Calculated properties

the (11-20) Si5CGe4 surface (space group No. 160) (5.6 Å thick layer) was studied in DFT (LDA), where its calculated bandgap equals 0.0 eV.

Substitutional Se on the Sb site (next to 2 Ga and 2 In) in GaIn2Sb3 (space group No. 8) (1 in every 15 substituted) was studied in PET-MAD-S 1.6 (machine-learned potential), where its ΔE_sub equals -0.3 eV.

Within WC, the (11-20) CuPt-ordered GaP0.5As0.5 surface (4.0 Å thick layer) is found to have a surface energy σ of 0.6 J m⁻².

Within MACE-MPA-0+D3(BJ) (machine-learned potential), PbCdI4 (space group P2/m) (remark: without LO-TO splitting) is found to have an ω_max(Γ) of 120 cm⁻¹.

Substitutional Cd on the Na site in CaNa2OF2 (space group No. 123) (1 in every 8 substituted) was studied in DFT (r2SCAN) (remark: doubtful: it includes the strain energy of another functional's geometry), where its ΔE_sub equals 2.6 eV.

Within rev-vdW-DF2, InAlTl2Se4 (space group No. 121) is found to have a me* of 0.36 m₀.

Within PBE+D3(BJ), substitutional P on the Se site in WTaS3Se (space group No. 156) (1 in every 4 substituted) (remark: doubtful) is found to have a DOS within ~0.4 eV of EF of 0.472 states/eV per atom.

Within rVV10, ordered Sn0.5Si0.5O2 (space group No. 65) is found to have a VRH shear modulus G of 118.0 GPa and an E_Hill of 300.5 GPa.

Within DFT (LDA), ZrHfCo4Si2Ge2 (space group No. 38) is found to have a DOS within ~0.4 eV of EF of 0.619 states/eV per atom and a Co4HfZrSi4–Co4HfZrGe4 mixing energy (Cmmm endmembers as reference) of 1.853 meV/atom.

the (010) AlCrB3 surface (space group No. 8) (5.9 Å thick layer) was studied in DFT (PBEsol) (remark: doubtful), where its DOS within ~0.2 eV of EF equals 0.458 states/eV per atom.

A sheet of CuNi2I6 (space group C2/m) (1 layer) was studied in HSEsol (remark: not the ground state), where its maximum site-projected spin moment equals 1.457 μB.

Within DFT (LDA), Ge2SeTe (space group P21/m) (remark: without LO-TO splitting) is found to have an ω_max(Γ) of 181 cm⁻¹.

the (010) ordered Cd0.5Zn0.5Te surface (space group No. 8) (4.4 Å thick layer) was studied in DFT (r2SCAN), where its calculated bandgap equals 2.6 eV.

Within rev-vdW-DF2, a free-standing 2D crystal of Pb4AgO4Cl (space group No. 85) (2 ML) is found to have a cleavage energy Ecl of 0.5 J m⁻².

Within revPBE, the (100) ZrCo2Si2 surface (space group No. 139) (5.6 Å thick layer) is found to have a DOS within ~0.2 eV of EF of 1.054 states/eV per atom.

Within DFT (PBEsol), WZrN2O2 (space group No. 7) is found to have a mean atomic volume of 11 A^3/atom.

the (100) SnAl3 surface (space group No. 139) (8.5 Å thick layer) was studied in revPBE+SOC, where its calculated bandgap equals 0.0 eV.

Within DFT (PBEsol), a neutral In vacancy in ordered Al0.75In0.25 (space group No. 139) (36 atoms/cell) is found to have a DOS within ~0.4 eV of EF of 0.450 states/eV per atom.

Neutral antisite S on the vanadium sublattice in VWS2Se2 (space group No. 156) (24 atoms/cell) was studied in r2SCAN+rVV10, where its DOS within ~0.4 eV of EF equals 0.248 states/eV per atom, its spin polarization P close to the Fermi level equals 14.42 %, its total spin magnetic moment of the cell equals 1.002 μB and its maximum site-projected spin moment equals 0.516 μB.

Within PBE+D3(BJ), Al2In4As3Sb3 (space group No. 8) is found to have a calculated bandgap of 0.0 eV.

Within DFT (PBE), neutral antisite Al on the Ga sublattice in AlGaIn2O6 (space group No. 146) (40 atoms/cell) is found to have an average outward displacement of the defect's nearest neighbors of -0.059 Å and a maximum host-atom displacement of 0.071 Å.

Within DFT (PBEsol), the (11-20) NiTiSi4 surface (space group No. 166) (3.6 Å thick layer) is found to have an electron work function of 4.3 eV.

The (11-20) surface of Ga2AlSb3 (space group P3m1) (4.4 Å film) was studied in DFT (PBE), where its E_vac − E_VBM equals 4.9 eV.

Within MACE-MPA-0 (machine-learned potential), the (001) AgCa surface (space group No. 63) (9.4 Å thick layer) is found to have a surface energy σ of 0.6 J m⁻².

TiNiGe2 (space group Pmn21) was studied in PET-OMat-S (machine-learned potential) (remark: without LO-TO splitting), where its ω_max(Γ) equals 295 cm⁻¹.

Within r2SCAN+D3(BJ), a neutral C vacancy in Ti3CN2 (space group No. 164) (24-atom host supercell, chemical potentials taken from the elemental phases) is found to have a formation energy E_f of 1.5 eV.

In2AgIrBa (space group No. 107) was studied in optB88-vdW, where its DOS within ~0.4 eV of EF equals 0.597 states/eV per atom.

Br substituting for Se (site 1 of 5) in Cd8Se5Te3 (space group Cm) (1 in 10) was studied in DFT (PBEsol), where its length of lattice vector a equals 29.91 Å, its b equals 4.448 Å, its lattice constant c equals 7.696 Å, its doped-site bond distance d_avg, averaged over the 4 nearest neighbours equals 2.891 Å and its per-atom volume change ΔV/V0 equals 1.937 %.

The (100) surface of Ge2SiC (space group Pmn21) (7.7 Å film) was studied in DFT (LDA), where its electron work function equals 4.7 eV.

Within DFT (PBEsol), InAl3B2N6 (space group No. 1) is found to have a mean atomic volume of 9 A^3/atom.

Within DFT (LDA), the (0001) SnO2 surface (space group No. 154) (6.3 Å thick layer) is found to have a calculated bandgap of 1.5 eV. Experimentally, bulk SnO2 (phase not stated) has a band gap of 3.6 eV (macroscopic bulk).

Within PBE0@PBE, the (11-20) GaAl2As3 surface (space group No. 156) (4.0 Å thick layer) is found to have a conduction band minimum below the vacuum level of 3.1 eV.